DFT results

compound; space group; functional; result; measured
FePtNi; I4mm, no. 107; MACE-MPA-0 (machine-learned potential); "Hill-averaged shear modulus G_H 83.88 GPa; Young's modulus (Voigt–Reuss–Hill average) 221.6 GPa; elastic constant C11 344.0 GPa; elastic constant C12 103.5 GPa; elastic constant C13 175.1 GPa; elastic constant C33 261.0 GPa"; -
Nb₂CrMn; Fm3̄m, no. 225; PET-OMat-S (machine-learned potential); "Hill-averaged shear modulus G_H 72.25 GPa; Young's modulus (Voigt–Reuss–Hill average) 193.6 GPa; elastic constant C11 346.5 GPa; elastic constant C12 128.0 GPa; elastic constant C44 54.47 GPa; ν_VRH 0.339"; -
STe₂; Fmmm, no. 69; optB88-vdW; "Hill-averaged shear modulus G_H 17.73 GPa; Young's modulus (Voigt–Reuss–Hill average) 47.30 GPa; highest phonon frequency at q = 0 for the cell used in the calculation 196.2 cm^-1; ν_VRH 0.334"; -
BaCdAgGe₂; I4̄m2, no. 119; PET-OMAD-S (machine-learned potential); "Hill-averaged shear modulus G_H 32.00 GPa; Young's modulus (Voigt–Reuss–Hill average) 80.96 GPa; elastic constant C11 98.67 GPa; elastic constant C12 23.66 GPa; elastic constant C13 46.04 GPa; elastic constant C33 89.91 GPa"; -
Pb₃SnS₂Se₂; Cmmm, no. 65; optPBE-vdW; "Hill-averaged shear modulus G_H 28.31 GPa; Young's modulus (Voigt–Reuss–Hill average) 71.26 GPa; ν_VRH 0.258; polycrystalline longitudinal sound velocity 3.521 km/s; v_t (polycrystal) 2.010 km/s; elastic Debye temperature θ_D 217.7 K"; -
CdZn3Se3Te; Cm; MACE-MPA-0 (machine-learned potential); "Hill-averaged shear modulus G_H 18.19 GPa; Young's modulus (Voigt–Reuss–Hill average) 48.28 GPa; ν_VRH 0.327; polycrystalline longitudinal sound velocity 3.683 km/s; v_t (polycrystal) 1.868 km/s; elastic Debye temperature θ_D 208.3 K"; -
In₆P₄SbAs; Cm, no. 8; PBEsol; "Hill-averaged shear modulus G_H 28.13 GPa; Young's modulus (Voigt–Reuss–Hill average) 72.82 GPa; highest phonon frequency at q = 0 for the cell used in the calculation 318.4 cm^-1; ΔE_mix vs. Cm In₃P₂As and Cm In₃P₂Sb 2.295 meV/atom; ν_VRH 0.294; Vickers hardness (empirical model) 4.248 GPa"; -
Ba2TeCl2; P-3m1; LDA; "Hill-averaged shear modulus G_H 15.63 GPa; Young's modulus (Voigt–Reuss–Hill average) 41.77 GPa; elastic constant C11 60.67 GPa; elastic constant C12 32.82 GPa; elastic constant C13 34.98 GPa"; -
Cd₆ZrO₈; Fm3̄m, no. 225; MACE-MPA-0 (machine-learned potential); "Hill-averaged shear modulus G_H 41.51 GPa; Young's modulus (Voigt–Reuss–Hill average) 110.5 GPa; elastic constant C11 155.2 GPa; elastic constant C12 86.55 GPa; elastic constant C44 47.10 GPa; ν_VRH 0.332"; -
Cu₃VS₂Te₂; Cmm2, no. 35; PET-OMat-S (machine-learned potential); "Hill-averaged shear modulus G_H 22.44 GPa; Young's modulus (Voigt–Reuss–Hill average) 56.41 GPa; ν_VRH 0.257; polycrystalline longitudinal sound velocity 3.659 km/s; v_t (polycrystal) 2.093 km/s; elastic Debye temperature θ_D 244.4 K"; -
LaInSiSn; Pmmm, no. 47; PET-OMAD-S (machine-learned potential); "Hill-averaged shear modulus G_H 29.60 GPa; Young's modulus (Voigt–Reuss–Hill average) 77.85 GPa; ν_VRH 0.315; polycrystalline longitudinal sound velocity 3.962 km/s; v_t (polycrystal) 2.060 km/s; elastic Debye temperature θ_D 238.5 K"; -
HfNb₂Si₂C₅; R3m, no. 160; PET-OMat-S (machine-learned potential); "Hill-averaged shear modulus G_H 50.62 GPa; Young's modulus (Voigt–Reuss–Hill average) 138.7 GPa; elastic constant C11 289.3 GPa; elastic constant C12 109.7 GPa; elastic constant C13 118.4 GPa; elastic constant C33 324.3 GPa"; -
Ga3AsBi2; Cmc21; PET-OMat-S (machine-learned potential); "Hill-averaged shear modulus G_H 22.82 GPa; Young's modulus (Voigt–Reuss–Hill average) 57.44 GPa; ν_VRH 0.259; polycrystalline longitudinal sound velocity 3.300 km/s; v_t (polycrystal) 1.883 km/s; elastic Debye temperature θ_D 200.1 K"; -
LaAu₃Cu₂; P6/mmm, no. 191; MACE-MPA-0 (machine-learned potential); "Hill-averaged shear modulus G_H 32.07 GPa; Young's modulus (Voigt–Reuss–Hill average) 86.55 GPa; elastic constant C11 137.8 GPa; elastic constant C12 75.58 GPa; elastic constant C13 73.87 GPa; elastic constant C33 139.3 GPa"; -
BeMg₃Se₂Te₂; Pmm2, no. 25; PET-OMat-S+D3(BJ) (machine-learned potential); "Hill-averaged shear modulus G_H 15.31 GPa; Young's modulus (Voigt–Reuss–Hill average) 41.47 GPa; ν_VRH 0.355; polycrystalline longitudinal sound velocity 4.186 km/s; v_t (polycrystal) 1.987 km/s; elastic Debye temperature θ_D 223.2 K"; -
YHf₂Rh₃; P4/mmm, no. 123; PET-OMat-S (machine-learned potential); "Hill-averaged shear modulus G_H 41.49 GPa; Young's modulus (Voigt–Reuss–Hill average) 113.1 GPa; elastic constant C11 176.6 GPa; elastic constant C12 126.5 GPa; elastic constant C13 105.2 GPa; elastic constant C33 216.2 GPa"; -
Ti₄Te₃Se; C2, no. 5; PBEsol; "Hill-averaged shear modulus G_H 65.49 GPa; Young's modulus (Voigt–Reuss–Hill average) 163.3 GPa; ν_VRH 0.247; polycrystalline longitudinal sound velocity 5.290 km/s; v_t (polycrystal) 3.067 km/s; elastic Debye temperature θ_D 376.6 K"; -
Ba₂RuAgC; P4/mmm, no. 123; MACE-MPA-0 (machine-learned potential); "Hill-averaged shear modulus G_H 20.74 GPa; Young's modulus (Voigt–Reuss–Hill average) 53.93 GPa; elastic constant C11 79.05 GPa; elastic constant C12 11.88 GPa; elastic constant C13 16.31 GPa; elastic constant C33 190.8 GPa"; -
V₄TiC₄; I4/m, no. 87; PET-OMAD-S (machine-learned potential); "Hill-averaged shear modulus G_H 152.5 GPa; Young's modulus (Voigt–Reuss–Hill average) 377.8 GPa; elastic constant C11 469.1 GPa; elastic constant C12 121.5 GPa; elastic constant C13 106.3 GPa; elastic constant C33 565.5 GPa"; -
CsKS; F4̄3m, no. 216; PET-OMat-S+D3(BJ) (machine-learned potential); "Hill-averaged shear modulus G_H 5.38 GPa; Young's modulus (Voigt–Reuss–Hill average) 14.67 GPa; elastic constant C11 30.71 GPa; elastic constant C12 11.64 GPa; elastic constant C44 3.59 GPa; ν_VRH 0.364"; -
TiSi3C4; Pmm2; GFN1-xTB (tight binding); "Hill-averaged shear modulus G_H 89.09 GPa; Young's modulus (Voigt–Reuss–Hill average) 229.8 GPa; ν_VRH 0.289; polycrystalline longitudinal sound velocity 9.544 km/s; v_t (polycrystal) 5.195 km/s"; -
Sc₄SbS₄; I4/m, no. 87; PBEsol; "Hill-averaged shear modulus G_H 42.73 GPa; Young's modulus (Voigt–Reuss–Hill average) 108.0 GPa; elastic constant C11 149.4 GPa; elastic constant C12 33.80 GPa; elastic constant C13 31.19 GPa; elastic constant C33 199.1 GPa"; -
Ca₂MnO₃; P3̄m1, no. 164; rigid-ion Morse (force field); "Hill-averaged shear modulus G_H 64.67 GPa; Young's modulus (Voigt–Reuss–Hill average) 164.7 GPa; elastic constant C11 195.2 GPa; elastic constant C12 78.22 GPa; elastic constant C13 86.84 GPa; elastic constant C33 197.4 GPa"; -
Hg₂Zn₄S₃Te₃; P3m1, no. 156; SG4; "Hill-averaged shear modulus G_H 17.16 GPa; Young's modulus (Voigt–Reuss–Hill average) 46.60 GPa; elastic constant C11 78.07 GPa; elastic constant C12 42.93 GPa; elastic constant C13 36.92 GPa; elastic constant C33 103.2 GPa"; -
NbMo; Cmmm, no. 65; PET-OMAD-S (machine-learned potential); "Hill-averaged shear modulus G_H 58.84 GPa; Young's modulus (Voigt–Reuss–Hill average) 160.9 GPa; ν_VRH 0.367; polycrystalline longitudinal sound velocity 5.404 km/s; v_t (polycrystal) 2.474 km/s; elastic Debye temperature θ_D 327.3 K"; Nb0.5Mo0.5 (alloy, bcc, Im-3m): Debye temperature = 380 K (calorimetric)
HfTa₃CN₃; Amm2, no. 38; SevenNet-l3i5 (machine-learned potential); "Hill-averaged shear modulus G_H 96.07 GPa; Young's modulus (Voigt–Reuss–Hill average) 261.6 GPa; ν_VRH 0.361; polycrystalline longitudinal sound velocity 5.556 km/s; v_t (polycrystal) 2.587 km/s; elastic Debye temperature θ_D 387.5 K"; -
NbNiB; P-62m; PBEsol; "Hill-averaged shear modulus G_H 138.6 GPa; Young's modulus (Voigt–Reuss–Hill average) 355.6 GPa; elastic constant C11 424.7 GPa; elastic constant C12 182.3 GPa; elastic constant C13 206.5 GPa; elastic constant C33 414.9 GPa"; -
LaPt4Ag; F-43m; PET-MAD-S 1.6 (machine-learned potential); "Hill-averaged shear modulus G_H 53.99 GPa; Young's modulus (Voigt–Reuss–Hill average) 144.2 GPa; elastic constant C11 200.6 GPa; elastic constant C12 119.4 GPa; elastic constant C44 65.32 GPa; ν_VRH 0.336"; -
Hg₃Zn₄Se₇; R3, no. 146; Stillinger-Weber (force field); "Hill-averaged shear modulus G_H 23.60 GPa; Young's modulus (Voigt–Reuss–Hill average) 62.65 GPa; elastic constant C11 94.67 GPa; elastic constant C12 44.77 GPa; elastic constant C13 42.23 GPa; elastic constant C33 97.02 GPa"; -
InGa₄Al₂Sb₇; R3m, no. 160; PBEsol; "Hill-averaged shear modulus G_H 27.77 GPa; Young's modulus (Voigt–Reuss–Hill average) 70.32 GPa; elastic constant C11 90.78 GPa; elastic constant C12 31.68 GPa; elastic constant C13 26.88 GPa; elastic constant C33 98.62 GPa"; -
HfPtSi; F4̄3m, no. 216; PET-OMAD-S (machine-learned potential); "Hill-averaged shear modulus G_H 59.60 GPa; Young's modulus (Voigt–Reuss–Hill average) 158.5 GPa; structural energy difference relative to the Pnma form 123.0 meV/atom; ν_VRH 0.330; polycrystalline longitudinal sound velocity 4.406 km/s; v_t (polycrystal) 2.219 km/s"; -
MgSc₂Zr; P4/mmm, no. 123; PET-MAD-S 1.6 (machine-learned potential); "Hill-averaged shear modulus G_H 25.39 GPa; Young's modulus (Voigt–Reuss–Hill average) 65.43 GPa; elastic constant C11 98.30 GPa; elastic constant C12 14.01 GPa; elastic constant C13 42.13 GPa; elastic constant C33 70.49 GPa"; -